First-principles data

## AuAgIn₄ intermetallic [#123], neutral missing gold atom, 24-atom cell, chemical potentials of the pure elements
PBEsol results
defect formation enthalpy ΔHf: 1.23 eV